Task: estimate the PBEsol+D3(BJ) result for the (1 1 0) face of AuSn (P4/mmm) (4.9 Å film) (remark: doubtful).
Answer: electronic density of states near the Fermi level (within about 0.2 eV) 0.546 states/eV per atom

Task: estimate the r2SCAN+D3(BJ)-ATM result for RhTa$_{4}$ (I4/m).
Answer: volume per atom 17.0 Å3/atom

Task: estimate the DFT (r2SCAN) result for a neutral Ni vacancy in GaNiZn (P4$_{2}$/mmc) (24-atom cell).
Answer: electronic density of states near the Fermi level (within about 0.4 eV) 0.344 states/eV per atom

Task: estimate the MACE-MPA-0 (machine-learned potential) result for ordered Mg$_{0.5}$Cd$_{0.5}$S$_{0.5}$Te$_{0.5}$ (Pmc2$_{1}$).
Answer: volume per atom 29.9 Å3/atom